Computed values

DFT (PBE) gives a sheet of GeGa2Te4 a density of states within about 0.2 eV of the Fermi level of 0.292 states/eV per atom.

DFT (PBE) gives C1 Hf6 O1 in P312 a density of states within about 0.2 eV of the Fermi level of 0.410 states/eV per atom.

r²SCAN+rVV10 gives Ag6 Al1 Bi1 in Pmm2 a density of states within about 0.2 eV of the Fermi level of 0.267 states/eV per atom.

DFT-LDA predicts that Co2 Ge3 Ni2 Si1 in Pm (uniaxially strained by -1% along [010]) has a density of states within about 0.2 eV of the Fermi level of 0.372 states/eV per atom, an energy relative to the unstrained cell of 0.155 meV/atom and a uniaxial stress, positive in tension of -0.548 GPa.

DFT (PBEsol) predicts that Se5 Ti1 W1 in I4mm has a density of states within about 0.2 eV of the Fermi level of 0.620 states/eV per atom.

DFT (PBEsol) gives Ag2 Au5 in R-3m a density of states within about 0.2 eV of the Fermi level of 0.289 states/eV per atom.

r2SCAN meta-GGA gives Co1 Mo1 in R-3m (remark: not the ground state) a density of states within about 0.2 eV of the Fermi level of 0.840 states/eV per atom, a mean Fermi velocity of 4.962 10⁵ m/s, a spin polarisation near the Fermi level of -6.11 % and a largest spin moment on one atom of 1.655 μB.

DFT (PBEsol) predicts that N3 Nb1 Ti2 in P-3m1 (cell parameters taken from Zr2NbN3) has a density of states within about 0.2 eV of the Fermi level of 0.559 states/eV per atom.

DFT (PBE) predicts that Nb2CS MAX phase in P6_3/mmc has a density of states within about 0.2 eV of the Fermi level of 0.416 states/eV per atom.

PBE+SOC gives AlRh2 in I4/mmm a density of states within about 0.2 eV of the Fermi level of 1.155 states/eV per atom and a mean Fermi velocity of 2.863 10⁵ m/s.

PW91 gives Al5 Cu1 Mo1 W1 in P4/mmm a density of states within about 0.2 eV of the Fermi level of 0.117 states/eV per atom.

DFT (PBEsol) predicts that Al3 Co1 Ni1 Ru1 in P4mm (cell parameters taken from RuIrNiAl3) has a density of states within about 0.2 eV of the Fermi level of 0.441 states/eV per atom and a largest spin moment on one atom of 0.001 μB.